Calculated properties

Compound & Case & Theory & Remark & Peak photoabsorption cross section in the single-peaked O K-edge spectrum [Mb] \\
\hline
amorphous InGaZnO4 of low density (4.75 g/cm³) & mean spectrum of 32 random O atoms, defect-free, 1 eV broadening, energy scale calibrated to ZnO's measured peak & r2SCAN with a full core hole & not checked against measurements; a learned potential made the glass & 0.93 \\